HSE06 run on CsNa2Bi (Pmmn), at 3 GPa finished: calculated VBM–CBM gap = 1.06 eV